DFT results

1. Sc2ZrN3 in P-3m1, trigonal, (11-20) surface plane, 9.5 Å thick: PBEsol mean density of states in a window of roughly ±0.2 eV centred on EF 0.277 states/eV per atom
2. Ti4Ru5Ga in P4/mmm, tetragonal, (110) surface plane, 8.6 Å thick: HSE12s mean density of states in a window of roughly ±0.2 eV centred on EF 0.496 states/eV per atom
3. Ni2Cu7 in P-31m, trigonal, (10-10) surface plane, 7.5 Å thick: r2SCAN+rVV10 mean density of states in a window of roughly ±0.2 eV centred on EF 0.607 states/eV per atom
4. SrIn8 in I4/mmm, tetragonal, (100) surface plane, 4.9 Å thick: r2SCAN+D4 (remark: doubtful) mean density of states in a window of roughly ±0.2 eV centred on EF 0.815 states/eV per atom
5. Y2Pt2In3 in C2/m, monoclinic, (001) surface plane, 20.3 Å thick: r2SCAN mean density of states in a window of roughly ±0.2 eV centred on EF 0.598 states/eV per atom
6. CrB, film with its surfaces parallel to the (100) planes, t ≈ 9 Å, outermost Cr atoms replaced with W: PBEsol mean density of states in a window of roughly ±0.2 eV centred on EF 0.603 states/eV per atom
7. TiSi in Cmmm: r2SCAN mean density of states in a window of roughly ±0.2 eV centred on EF 0.519 states/eV per atom, ⟨vF⟩ 4.670 10⁵ m/s
8. ZrGa2 in Cmmm: r2SCAN mean density of states in a window of roughly ±0.2 eV centred on EF 0.319 states/eV per atom
9. SrPd2ZnAl in I-4m2, tetragonal, (100) surface plane, 6.3 Å thick: OFR2 mean density of states in a window of roughly ±0.2 eV centred on EF 0.514 states/eV per atom
10. CaGa2Al2 in P4/nmm, tetragonal, (100) surface plane, 8.6 Å thick: r2SCAN mean density of states in a window of roughly ±0.2 eV centred on EF 0.375 states/eV per atom
11. Sc2Hf3N4 in P-3m1, trigonal, (10-11) surface plane, 10.8 Å thick: r2SCAN mean density of states in a window of roughly ±0.2 eV centred on EF 0.316 states/eV per atom
12. CoNi3Cu2 in P3m1, trigonal: BEEF-vdW mean density of states in a window of roughly ±0.2 eV centred on EF 0.969 states/eV per atom, spin polarisation of the electronic states near the Fermi level -63.85 %, largest atomic spin magnetic moment 1.718 μ_B
13. WRu2Al in P4/mmm, tetragonal: PBEsol mean density of states in a window of roughly ±0.2 eV centred on EF 0.556 states/eV per atom, ⟨vF⟩ 4.961 10⁵ m/s, isotropic shear modulus μ (Hill approximation) 131.2 GPa, isotropic Young's modulus in the Voigt–Reuss–Hill (VRH) scheme 338.9 GPa, single-crystal elastic constant C11 410.5 GPa, single-crystal elastic constant C12 177.6 GPa
14. Cu5GaAl2 in I4/mmm, tetragonal, (100) surface plane, 8.4 Å thick: HSE06 mean density of states in a window of roughly ±0.2 eV centred on EF 0.243 states/eV per atom
15. TiTa4Mo5 in P4/mmm, tetragonal, (110) surface plane, 6.8 Å thick: PBEsol (remark: doubtful) mean density of states in a window of roughly ±0.2 eV centred on EF 1.012 states/eV per atom
16. W2MoCrN4 in P-6m2, hexagonal, (11-20) surface plane, 7.0 Å thick: r2SCAN mean density of states in a window of roughly ±0.2 eV centred on EF 0.506 states/eV per atom
17. IrRh2In4 in R-3m, (10-11) surface, 7.7 Å film: optB88-vdW mean density of states in a window of roughly ±0.2 eV centred on EF 0.649 states/eV per atom
18. Ga-III in I4/mmm, tetragonal, (110) surface plane, 10.0 Å thick: r2SCAN+rVV10 (remark: doubtful) mean density of states in a window of roughly ±0.2 eV centred on EF 0.502 states/eV per atom
19. NbSn in Cmcm, orthorhombic, (001) surface plane, 11.1 Å thick: HSE06 mean density of states in a window of roughly ±0.2 eV centred on EF 0.394 states/eV per atom
20. VW8 in I4/mmm, tetragonal: SOGGA mean density of states in a window of roughly ±0.2 eV centred on EF 0.416 states/eV per atom
21. LaZnAl in Pnma, (001) surface, 11.2 Å film: HSE06 mean density of states in a window of roughly ±0.2 eV centred on EF 0.460 states/eV per atom
22. SrCu2Si2 in I4/mmm, (100) surface, 8.3 Å film: HSE06 mean density of states in a window of roughly ±0.2 eV centred on EF 0.311 states/eV per atom
23. CaTi2Ir3 in P4/mmm, tetragonal: PBEsol mean density of states in a window of roughly ±0.2 eV centred on EF 0.544 states/eV per atom, isotropic shear modulus μ (Hill approximation) 73.71 GPa, isotropic Young's modulus in the Voigt–Reuss–Hill (VRH) scheme 191.1 GPa, single-crystal elastic constant C11 264.6 GPa, single-crystal elastic constant C12 77.04 GPa, single-crystal elastic constant C13 114.7 GPa
24. Y4SnC2Bi in P-6m2, hexagonal: HISS mean density of states in a window of roughly ±0.2 eV centred on EF 0.272 states/eV per atom
25. Sc2FeAl4Ge2 in I4/mmm, tetragonal: PBEsol mean density of states in a window of roughly ±0.2 eV centred on EF 0.449 states/eV per atom, isotropic shear modulus μ (Hill approximation) 58.87 GPa, isotropic Young's modulus in the Voigt–Reuss–Hill (VRH) scheme 148.1 GPa, single-crystal elastic constant C11 179.1 GPa, single-crystal elastic constant C12 61.91 GPa, single-crystal elastic constant C13 58.42 GPa
26. AuTe2Cl in Cm, monoclinic, (010) surface plane, 6.0 Å thick: HSE06 (remark: doubtful) mean density of states in a window of roughly ±0.2 eV centred on EF 0.170 states/eV per atom
27. Ba5Sr2 in R-3m: BEEF-vdW mean density of states in a window of roughly ±0.2 eV centred on EF 1.366 states/eV per atom
28. Ti4Fe2As3 in Amm2, orthorhombic: HSE06 mean density of states in a window of roughly ±0.2 eV centred on EF 0.292 states/eV per atom, spin polarisation of the electronic states near the Fermi level -13.55 %, largest atomic spin magnetic moment 2.787 μ_B
29. ordered Zr0.5Ti1.5N in Amm2, orthorhombic: r2SCAN mean density of states in a window of roughly ±0.2 eV centred on EF 0.456 states/eV per atom
30. Sc2IrCoGa4 in Amm2, orthorhombic, (010) surface plane, 8.1 Å thick: r2SCAN mean density of states in a window of roughly ±0.2 eV centred on EF 0.656 states/eV per atom
31. Sr2Zn3 in Cmce, orthorhombic, (110) surface plane, 5.0 Å thick: LDA mean density of states in a window of roughly ±0.2 eV centred on EF 0.779 states/eV per atom
32. Fe5Al2 in R-3m, rhombohedral: LDA mean density of states in a window of roughly ±0.2 eV centred on EF 0.732 states/eV per atom, spin polarisation of the electronic states near the Fermi level -26.16 %, largest atomic spin magnetic moment 2.316 μ_B